DFT results

crystal; symmetry; case; theory; remark; threshold defect concentration (lowering the lattice thermal conductivity at 300 K by 10%) [cm⁻³]; threshold defect concentration (lowering the lattice thermal conductivity at 300 K by 50%) [cm⁻³]
wurtzite AlN; P63mc; Co on Al's site, charge +2, no free-carrier scattering, averaged over directions; r²SCAN + T-matrix and Boltzmann transport; "this method missed its lab check on dopants that give free carriers; the defect's scattering is probably a little low"; 7.5e+18; 1.1e+20